DFT results

[r2SCAN+rVV10] hexagonal Sc5Si3 (0001)/indium monoselenide (0001) [P63/mmc]: shortest distance across the interface = 2.57 Å, interfacial dipole energy = -2.74 eV
[r2SCAN+rVV10] Im-3m Nb(110) on P-4m2 InGaP2(100) [zincblende (110)]: shortest distance across the interface = 2.39 Å, interfacial dipole energy = 0.19 eV
[r2SCAN+rVV10] cubic aluminum (100)/orthorhombic Mg2PN3 (100): shortest distance across the interface = 1.94 Å, interfacial dipole energy = 2.44 eV
[r2SCAN+rVV10] rhombohedral antimony (0001)/rhombohedral potassium bromate (11-20): shortest distance across the interface = 3.17 Å, interfacial dipole energy = 0.22 eV